Simulation summary

We ran UppASD on perovskite LiEuH3 (low: 30, high: 60, field: 5) and found that its average magnetic entropy change between 30 and 60 K for a field change of 5 T is 13.7 J/(kg K), its maximum isothermal entropy change for a 0–5 T field change is 22.3 J/(kg K) and its MC-simulated Curie point is 59 K. In the lab, it shows a Curie temperature of 38 K.